Crystal  Symmetry  System  Method  Remark  Result
conversion of Al(N(CH3)2)2* and ScCl3* into Al(N(CH3)2)2Cl* and ScCl2* on aluminum/scandium-terminated Al3Sc(111)  -  -  harmonic transition-state theory on r2SCAN+rVV10//rev-vdW-DF2  the same calculation in rev-vdW-DF2 missed its lab check on barriers  200 °C forward rate constant per site at unit coverages, log10(k/s⁻¹) 1.2; 300 °C forward rate constant per site at unit coverages, log10(k/s⁻¹) 3.1; 400 °C forward rate constant per site at unit coverages, log10(k/s⁻¹) 4.5; log10 kb (s⁻¹ per site, unit coverages) at 300 °C 9.8
perovskite SrTiO3:Ca (4 Ca_Sr per 8 f.u.)  -  one quasi-random cell, (001) film at -2% biaxial strain, space group P42mc, pseudocubic axes a ≤ b  PBEsol on r2SCAN+rVV10 geometries  this method missed its lab check; for one orientation of the dopants  high-frequency dielectric constant along a 5.88; high-frequency dielectric constant along b 5.88; c-axis electronic dielectric constant 5.17
reaction of F⁻(aq) with the low-k SiOCH model cluster Si(OSiH3)(OH)2-CH3 that breaks the Si–C bond  -  3 further explicit waters, etchant at 1 mol/L, associative path  LC-ωPBE-D3(BJ)/SMD//B3LYP-D4  this method missed its lab check; the change with temperature is unreliable  log10 of the per-bond transition state theory rate in s⁻¹ at 80 °C in 1 M etchant -15.4
cyclohexene adsorbed on hydroxylated α-Al2O3(0001), with 15.3 bridging OH per nm²  -  coverage 0.73 per nm², intact  rev-vdW-DF2//r2SCAN+rVV10  not checked against measurements  Ead (negative values indicate attraction to the surface) -0.51 eV
orthorhombic (Pca2_1) Hf0.5Zr0.5O2(001) ferroelectric capacitor with W(110) electrodes at zero bias  -  8 cation planes thick, ordered alloy, bcc W strained to fit the film, abrupt single-domain model, polarization counted from cubic fluorite, with Ti in place of all the outermost cations at its top interface, polarized away from the top interface  RPBE on r2SCAN+rVV10 geometries  not checked against measurements  ΔΦBn (top interface, vs. stoichiometric interface) 0.18 eV
A15 Ta3Sb  -  r2SCAN structure  r2SCAN with spin–orbit coupling + Boltzmann transport with a constant mean free path  not checked against measurements  orbital magnetoresistance with the field perpendicular to the current (three-axis average, field × mean free path = 100 T nm) 2.9 %; orbital magnetoresistance with the field perpendicular to the current (three-axis average, field × mean free path = 1000 T nm) 98 %; orbital Δρ/ρ (B ∥ I, three-axis average, Bℓ = 100 T nm) 0.43 %; orbital Δρ/ρ (B ∥ I, three-axis average, Bℓ = 1000 T nm) 4.0 %
amorphous In-Ga-Zn oxide (In:Ga:Zn = 5:1:6)  -  O atom (bonded to 1 Ga and 2 Zn at 1.82 to 1.99 Å), defect-free, quenched sample 2  r2SCAN with semicore states  such values missed their lab check; a learned potential made the glass  ¹⁷O quadrupole coupling constant (C_Q) -2.85 MHz
copper  Fm-3m  freestanding 0.62 nm thick membrane with (111) surface orientation, made, 3 atomic layers, with 9 H atoms/nm² adsorbed in an ordered layer on the top face, 300 K, current along [1-21]  PBEsol on rescaled r2SCAN geometries  not checked against measurements  ballistic conductance divided by width (Gb/W) 6.05 G₀/nm; area-normalized ballistic conductance 0.760 ×10¹⁵ S/m²; area-normalized ballistic conductance relative to bulk 0.668; ratio of electrical conductivity to that of the bulk for a common constant relaxation time 0.491; ballistic conductance normalised by that of the bare film for the same transport direction 0.631
Si3N4(0001) (β phase, clean surface)  -  band of the antisymmetric C-H stretch of CH2 bonded to C and N (one mode per cell) at the reacting site after the step Hf(NEtMe)4 → Hf(NEtMe)3* + NEtMe*, 1.5 nm² cell  r2SCAN+rVV10  the product may have lower forms  average length of the stretching bonds 1.106 Å; longitudinal interatomic force constant (Cartesian IFC) of the bond 26.2 eV/Å²
rutile (titania)  -  fluorine replacing oxygen, charge 0, spin 1/2, about Cs symmetry, nucleus: Ti with 6 O at 1.88 to 2.01 Å, 2.84 Å from the atom with the most spin  r2SCAN on HSE06 geometries  hardly checked against measurements for such a metal; the orbital term is left out, and may be large; in a test radical the isotropic part was over 25% off the all-electron value  A_dip(⁴⁷Ti) (A∥ = A_iso + 2A_dip) -2.19 MHz
wurtzite gallium(III) nitride  P63mc  gold replacing gallium, net spin 1 μB at charge -1 and 0 μB at charge -2  r2SCAN  such values missed their lab check  relaxation energy in charge state -1, from the equilibrium geometry of charge state -2 0.41 eV; Huang–Rhys factor in charge state -1, starting from the geometry of charge state -2 9.8; ħΩ (charge -1, -1/-2 configuration coordinate) 32 meV; relaxation energy in charge state -2, from the equilibrium geometry of charge state -1 0.44 eV; Huang–Rhys factor in charge state -2, starting from the geometry of charge state -1 11; ħΩ (charge -2, -1/-2 configuration coordinate) 32 meV
gas-phase dissociation SnCl2(py)⁺ → SnCl2 + pyridine⁺  -  py: pyridine  ωB97M-V//ωB97X-D3(BJ)  not checked against measurements  D(0 K) 1.93 eV
CH3CCHC(CH3)O* dissociation to CH3CCHCCH3* + O* on the NiAl(110) surface exposing both Al and Ni  -  -  rev-vdW-DF2  -  r(C···O) of the scissile bond in the transition structure 1.98 Å; imaginary frequency of the transition state (magnitude, rigid slab) 343 cm-1; net Bader charge of the adsorbate at the transition state -2.38 e; zero-point energy correction to the forward activation energy -0.05 eV
InGaZnO4 in the amorphous state  -  O atom (bonded to 1 In, 1 Ga and 2 Zn; 3.34 Å from the defect) at an O vacancy (charge +2; the missing O was bonded to 2 In and 1 Ga; nearest metals Ga at 2.4 Å, In at 2.5 Å, In at 2.5 Å, Ga at 3.0 Å and Zn at 3.1 Å)  r2SCAN  such values missed their lab check; a learned potential made the glass  ¹⁷O quadrupole coupling constant (C_Q) -1.96 MHz; EFG tensor asymmetry 0.28
dissociative electron ionisation of isolated B(SiH3) (products: B⁺, SiH3, 2 e⁻)  -  -  PBE0-D3(BJ)//ωB97X-D3(BJ)  not checked against measurements; a structure keeps a stray imaginary mode  Eth (thermochemical, 0 K) 11.11 eV
PbTiO3(001) thin-film capacitor (polar tetragonal P4mm phase) with Co-terminated CoAl(001) electrodes at zero bias (short circuit)  -  17 cation planes thick, ending in TiO2, CsCl-type CoAl strained to fit the film, abrupt single-domain model  r2SCAN+rVV10  not checked against measurements; carriers spilled into the film in r2SCAN+rVV10, so barriers and fields reflect a pinned band edge, not the interface  normal component of the electric field within the film (negative if directed against the polarisation) -3.8 MV/cm
ligand dissociation step Al(CH3CH(CH2)CH3)2L* → Al(CH3CH(CH2)CH3)L* + CH3CH(CH2)CH3* (L = N,N'-dimethylacetamidinate) on Al/Co-terminated CoAl(110)  -  Me-amd: N,N'-dimethylacetamidinate  harmonic transition-state theory on optB88-vdW//rev-vdW-DF2  the same calculation in rev-vdW-DF2 missed its lab check on barriers; the saddle has no imaginary mode on a rigid slab  log10 kb (s⁻¹ per site, unit coverages) at 300 °C 2.2; log10 of the reactive uptake coefficient per gas-surface collision at T = 300 °C 0.0
gaseous RuBr2⁺  -  quartet, cation of: ruthenium dibromide  ωB97X-D3(BJ)  a ground state's spin is unsure  zero-point energy correction 0.048 eV
gas-phase ion-pair formation e⁻ + dmae → CH2NMe2⁻ + HCHO⁺ + e⁻  -  parent molecule: 2-dimethylaminoethoxyl radical  r2SCAN-D4//ωB97X-D3(BJ)  not checked against measurements  Eth (thermochemical, 0 K) 11.43 eV
isolated Ir atom adsorbed on the basal plane of single-layer 1T-PtSe2  -  unreacted with the surface  PBEsol  the same calculation in r2SCAN+rVV10 missed its lab check; rests on an intact structure that is metastable against reacting with the surface  adsorption energy relative to the isolated gas-phase atom (positive = exothermic) 3.76 eV
methylated amorphous SiO2 with 2.8 Si-CH3/nm² and 1.4 OH/nm² (model of SiOCH)  -  reaction [C4H12NSi]* + Ru(cymene)(chd) → [C4H12NSi]Ru(cymene)* + chd (Ru(cymene)(chd) = (1,3-cyclohexadiene)(p-cymene)ruthenium) at a full inhibitor layer of bis(dimethylamino)dimethylsilane (bound by SiMe2(NMe2)2 + H* → SiC4H12N* + C2H7N; 0.7 per nm²), 1.45 nm² cell  ωB97M-V//r2SCAN+rVV10  not checked against measurements; one patch of a glass that a learned potential made; the slab may have a lower form  ΔEr for non-interacting reactants going to non-interacting products 1.99 eV
otherwise clean InN(10-10)  -  reaction Mg(C5H5)2(g) + NH2* → NH(MgC5H5)* + C5H6(g) (exchange with a surface group; the two bonds swap partners) at a surface In atom, a neighbouring N bears H, 1.61 nm² cell  r2SCAN+rVV10  not checked against measurements; the surface rearranged as it relaxed  energy change on going from the separated reactants to the separated products -0.37 eV; product-complex energy relative to the separated reactants (products adsorbed, not yet desorbed) -1.47 eV; energy required to desorb the gaseous product 1.10 eV
rutile SnO2  P42/mnm  F on O's site next to a vacancy of Sn, charge -2, spin 1/2, about C1 symmetry, nucleus: Sn with 6 O at 2.02 to 2.08 Å, 2.07 Å from the atom with the most spin  PBEsol on HSE06 geometries  -  integrated spin magnetization in the atom's Voronoi volume -0.006 electrons
MeCp* layer on Ru(0001)  -  1.02 nm² cell  rev-vdW-DF2  -  work function for an areal density of 1.0 adsorbates per nm² 4.36 eV; mean net charge per adsorbate from Bader analysis, coverage 1.0 per nm² -0.34 e; work function for an areal density of 2.0 adsorbates per nm² 3.79 eV; mean net charge per adsorbate from Bader analysis, coverage 2.0 per nm² -0.43 e; work function for an areal density of 2.9 adsorbates per nm² 3.46 eV; mean net charge per adsorbate from Bader analysis, coverage 2.9 per nm² -0.51 e